With r2SCAN on r2SCAN+rVV10 geometries, we obtain for a Cl atom (bonded to Mo) of intact adsorbed MoO2Cl2 on surface-hydroxylated m-HfO<sub>2</sub>(001) (7.6 OH_br/nm²) (coverage 0.95 × 10¹⁴ cm⁻²) a Bader atomic charge q(Cl) in the electronic ground state of -0.48 e, a QTAIM charge of Cl in the presence of the core hole, including the hole's charge of 0.13 e and a number of electrons gained by the adsorbate on core-hole formation from Bader analysis, which overestimates the charge transfer of 0.25.
With optB88-vdW//rev-vdW-DF2, we obtain for CHCCHCHO* dissociation to CHCHCCH* + O* at the (111) surface of platinum (remark: the same calculation in rev-vdW-DF2 missed its lab check) a reaction barrier measured from the adsorbed reactant of 1.60 eV.
Calculations on the band of the antisymmetric N-H stretch of NH2 bonded to Si (one mode per cell) at the reacting site after the step Ru(dmbd)(CO)3 → Ru(dmbd)(CO)2* + CO (dmbd = 2,3-dimethylbutadiene) on β-Si<sub>3</sub>N<sub>4</sub>(0001) surface terminated with 6.0 NH<sub>2</sub> and 6.0 NH per nm² (cell covering 1.5 square nanometres) with PBEsol (remark: such values missed their lab check in r2SCAN+rVV10; the product may have lower forms) yield a ν̃_harm of 3478 cm^-1.
With r2SCAN, we obtain for a Ga atom (bonded to 4 O; 3.13 Å from the defect) at interstitial H (charge +1; as a hydroxyl; nearest metals Zn at 2.3 Å, Ga at 2.3 Å, Zn at 2.8 Å, Ga at 2.9 Å and Ga at 3.0 Å) in a-In–Ga–Zn–O with cation ratio In:Ga:Zn = 1:3:2 (remark: not checked against measurements; a learned potential made the glass; includes a lasting rearrangement of the glass; without the cell's charged background, about 0.2 eV higher per unit of positive charge; with the core hole its sign may differ) an initial-state Ga 1s core-level shift (CLS) from the mean Ga binding energy in the defect-free film of 0.22 eV and a ΔE<sub>B</sub>(Ga 1s, initial state) with respect to the same site in the defect-free cell of 0.15 eV.
Calculations on AlN(0001) with a 3/4 ratio of F to top-layer Al, after replacement of 6.0 N per nm² with 3 F per N (simulation cell with a 1.00 nm² cross-section parallel to the surface) with rev-vdW-DF2//r2SCAN+rVV10 (remark: a rebuilt layer, which a real surface needn't reach; the polar slab has an unscreened field) yield a modification-induced vacuum level shift, measured against the potential deep inside the slab of -0.02 eV.
With HSE06, we obtain for P on Si's site with added H near the interface of HfO2 on Si(001) (3.1 Å into the Si from interface 1, the upper (001) face of Si against HfO2) (remark: one site in one model) a net spin moment, q = -2 of 0.00 μB.
With r2SCAN molecular dynamics, we obtain for the recoil ejection of Se from the surface of monolayer of WSe2 (kick 50° from the outward normal at a random open azimuth to the Se atom, which has 3 Se-W bonds to the surface and is outermost, 1.51 nm² cell at 0 K) (remark: it passes close to another atom) a min. recoil energy required for ejection of 6.84 eV and a ratio of the threshold recoil energy T<sub>th</sub> to the fixed-atom removal energy E<sub>rem</sub> of 1.17.
With LDA, we obtain for a SrZrO<sub>3</sub>-based perovskite alloy with 1 Ga on the Zr sublattice and 1 F on the O sublattice per 8 formula units (minimum-energy configuration among those sampled, fully optimized, P1 symmetry, a ≤ b ≤ c in pseudocubic notation) (remark: the same calculation in r2SCAN+rVV10 missed its lab check; the cell is polar, so this may be a frozen ferroelectric's response) a wavenumber of the soft transverse optical phonon polarised along a of 228 cm^-1, a soft phonon frequency for polarization along b of 211 cm^-1, a soft TO mode frequency for E ∥ c of 198 cm^-1, a relative contribution of the soft mode to the lattice dielectric constant along a of 0.10, a b-axis soft-mode contribution normalized to the b-axis ionic dielectric constant of 0.09 and a soft-mode fraction of the ionic dielectric tensor component ε<sub>ion</sub>,cc of 0.07.
With rev-vdW-DF2, we obtain for the reaction HfF3* → HfF2* + F* on Hf/N-terminated HfN(100) a length of the breaking Hf-F bond in the transition state of 3.50 angstrom, a modulus of the imaginary harmonic frequency of the transition structure on a rigid slab of 81 cm^-1, a Bader charge on the adsorbate in the transition state (net) of -1.07 e and a zero-point energy correction to the forward activation energy of -0.02 eV.
Calculations on the reaction Hf-O-H* + ZrCl4 → Hf-O-ZrCl3* + HCl (next cycle's ligand exchange; following O-H* + HfCl4 → O-HfCl3* + HCl and then O-HfCl3* + H2O → O-HfCl2(OH)* + HCl and then O-HfCl2(OH)* + H2O → O-HfCl(OH)2* + HCl and then O-HfCl(OH)2* + H2O → O-Hf(OH)3* + HCl; the grafted Hf is bonded to one O and one OH of the surface) on hydroxylated α-cristobalite SiO<sub>2</sub>(101) with 4.9 single silanols per nm² (cell cross-section 1.63 nm² parallel to the surface) with r2SCAN+rVV10 yield a product-state bond length of the newly formed Zr–O bond of 1.89 angstrom.
With r2SCAN+rVV10, we obtain for the reaction Zr(PEt3)* + PEt3(g) → Zr(PEt3)2* at the added Zr atom (originally bonded to 6 F) on β-ZrF4(100) with one added ZrF4 unit (1.54 nm² cell) (remark: not checked against measurements; a state may be metastable; crowded by its periodic images) a reaction energy of the ligand uptake step of -1.25 eV.
Measurements on RuSi (α, CsCl type, Pm-3m) at ambient pressure find a = 2.9 Å. Calculations on ruthenium monosilicide (RuSi) (space group Pm-3m) (constant negative pressure, P = −2 GPa) with r2SCAN yield an a-axis length of 2.920 angstrom.
With HSE06 on r2SCAN geometries, we obtain for Zn-substituted SiGe (F-43m, 3.12% Zn occupancy on the Si site, 7.3×10²⁰ cm⁻³) (ordered-alloy model without spin-orbit coupling, periodic arrangement of neutral dopant atoms, undoped bulk r2SCAN cell dimensions) (remark: this method missed its lab check) a computed host band gap change from the same number of free holes alone (jellium countercharge, no dopant atoms) of -0.012 eV, an optical mass of the pristine host at the same hole density with compensating jellium of 0.345 mₑ and an unscreened plasma energy of the undoped host at the same hole concentration with a jellium background of 2.42 eV.
With RPBE on r2SCAN+rVV10 geometries, we obtain for a lone indium (In) atom on free-standing pristine monolayer 1H-WSe<sub>2</sub>, lattice stretched 6% in both in-plane directions (remark: not checked against measurements) an out-of-plane migration barrier through the layer from the landing site of 3.29 eV.
With RPBE, we obtain for Ti substituting for Al at the coincidence interface of RuAl(110) with Ti-terminated TiN(111) (solute coverage 1 atom per 1.64 nm², 13:21 coincidence cell, 11.3° rotation, TiN strained 1.7% and -1.2%) (remark: the same calculation in r2SCAN missed its lab check; an idealized interface, with no sites tried inside the TiN; the conductor would break within itself first) a Rice-Wang ΔW<sub>sep</sub> per solute, solute retained on the cleaved RuAl surface (< 0 embrittling) of -0.07 eV.
Calculations on C on Si's site near the interface of nitrided SiO2 on the polar faces of 4H-SiC (0.7 Å into the 4H-SiC from interface 1, the Si face, (0001), of 4H-SiC against nitrided SiO2, at a site bonded to 3 C + 1 N) with HSE06 (remark: one site in one model; this method missed its lab check; includes rebonding) yield a mass-weighted atomic displacement on charge capture or emission, ΔQ (0/-2) of 7.5 amu^½ Å.